DFT results

fluorinated β-Ga2O3 (010) surface with an F coverage of 11.6 nm⁻², ligand transfer F* + CH3COCl → Cl* + CH3COF, which hands Cl to a top Ga atom (originally bonded to 3 F and 2 O), surface unit cell of 1.37 nm² by HSE06-D3(BJ)//r2SCAN+rVV10 (remark: not checked against measurements; the surface is metastable, as it has a lower form) -> energy of the most strongly bound state found relative to the separated reactants -1.62 eV
(11-20)-oriented α-AlF3, ligand transfer F* + Al(CH3)3 → CH3* + AlF(CH3)2, which hands CH3 to a top Al atom (originally bonded to 5 F), surface unit cell of 1.39 nm² by ωB97M-V//r2SCAN+rVV10 (remark: not checked against measurements) -> energy of the most strongly bound state found relative to the separated reactants -2.74 eV, E(separated products) − E(most strongly bound state found) 2.39 eV
fluorinated w-ZnO(10-10) (11.9 F/nm²), ligand transfer F* + SiCl2(CH3)2 → Cl* + SiFCl(CH3)2, which hands Cl to a top Zn atom (originally bonded to 4 F and 1 O), surface unit cell of 1.34 nm² by ωB97M-V//r2SCAN+rVV10 (remark: not checked against measurements; the surface is metastable, as it has a lower form) -> energy of the most strongly bound state found relative to the separated reactants -1.68 eV, E(separated products) − E(most strongly bound state found) 0.69 eV
ZnF2(110) with one added ZnF2 unit, ligand transfer F* + Sn(acac)2 → acac* + SnF(acac), which hands acac to the added Zn atom (originally bonded to 5 F), surface unit cell of 1.65 nm² by ωB97M-V//r2SCAN+rVV10 (remark: not checked against measurements) -> energy of the most strongly bound state found relative to the separated reactants -3.00 eV, E(separated products) − E(most strongly bound state found) 1.88 eV